Simulation summary

Calculations on NaAgCd₂F₆ (Pmc2₁) (element: Cd) with an NMR calculation (GIPAW in r2SCAN-L) yield a ¹¹³Cd CSA span Ω (Herzfeld–Berger convention) of 83.9 ppm.